First-principles data

* amorphous silicon-boron (56 at.% Si and 44 at.% B, 2.219 g/cm3): r2SCAN+rVV10 (remark: a learned potential made the glass) tensile modulus 141.959 GPa, average coordination number Z 4.690, mean nearest-neighbour bond distance 2.084 Å, formation energy E$_f$ 0.314 eV per atom, scalar pressure -4.195 GPa
* amorphous Hf75Y20Si5 oxynitride with 35% N: r2SCAN+rVV10 (remark: a learned potential made the glass) ρ 8.592 g/cc, tensile modulus 146.140 GPa, average number of nearest neighbors per cation 5.943, mean nearest-neighbour bond distance 2.155 Å, formation energy E$_f$ -2.974 eV per atom
* amorphous hafnium-silicon-nitrogen-oxygen (18.2 at.% Hf, 18.2 at.% Si, 18.2 at.% N and 45.5 at.% O), silicon-on-oxygen antisite defect: HSE (remark: this method failed its lab check in oxides; a learned potential made the glass; often metastable) standard deviation of the (+1/-1) charge transition level above the VBM across sites 0.25 eV
* amorphous Ag–Sb–Te–S (11 at.% Ag, 33 at.% Sb, 17 at.% Te and 39 at.% S): r2SCAN+rVV10 (remark: a learned potential made the glass; this method failed its lab check; its conductivities tend to be low) harmonic Allen-Feldman heat conductivity at 300 K 0.173 W/m·K, heat diffusivity at 300 K 0.124 mm²/s
* amorphous Hf$_{0.35}$Al$_{0.31}$Si$_{0.26}$Zr$_{0.08}$O$_x$: r2SCAN+rVV10 (remark: a learned potential made the glass) average Z*(Al) 2.91 e, average Z*(Hf) 4.66 e, average Z*(O) -2.06 e, average Z*(Si) 3.39 e, average Z*(Zr) 4.67 e
* amorphous Ga–Sb–Se (7 at.% Ga, 17 at.% Sb and 76 at.% Se): r2SCAN+rVV10 (remark: a learned potential made the glass) harmonic phonon specific heat at 500 K 0.287 J/(g K), harmonic phonon specific heat at 600 K 0.288 J/(g K)
* amorphous Si-Al-O-N (cation ratio Si:Al = 83:17, N/(N+O) = 0.05): r2SCAN+rVV10 (remark: a learned potential made the glass) electronic dielectric constant 2.37, static dielectric constant 4.87
* amorphous Ga–Si–Se (10 at.% Ga, 15 at.% Si and 75 at.% Se): a learned potential ρ 3.765 g/cc, total atomic number density 32.201 atoms/nm³, MCN 2.537
* amorphous Mo–Si–B–N (58 at.% Mo, 12 at.% Si, 6 at.% B and 24 at.% N): r²SCAN (remark: a learned potential made the glass) ρ 8.15 g/cc
* amorphous Ge–Sb–Te (32 at.% Ge, 15 at.% Sb and 53 at.% Te): r2SCAN+rVV10 (remark: a learned potential made the glass; this method failed its lab check; its conductivities tend to be low) k$_{AF}$ (T = 100 K) 0.155 W/m·K, k$_{AF}$ (T = 150 K) 0.162 W/m·K, k$_{AF}$ (T = 200 K) 0.165 W/m·K, k$_{AF}$ (T = 250 K) 0.166 W/m·K, k$_{AF}$ (T = 400 K) 0.167 W/m·K, k$_{AF}$ (T = 500 K) 0.168 W/m·K
* amorphous B-Si-O-N (cation ratio B:Si = 67:33, N/(N+O) = 0.26): r2SCAN+rVV10 (remark: a learned potential made the glass) electronic dielectric constant 2.53, static dielectric constant 4.32
* amorphous Zr70Y21Hf9 oxide: r2SCAN+rVV10 (remark: a learned potential made the glass) average Z*(Hf) 4.94 e, average Z*(O) -2.54 e, average Z*(Y) 3.97 e, average Z*(Zr) 5.07 e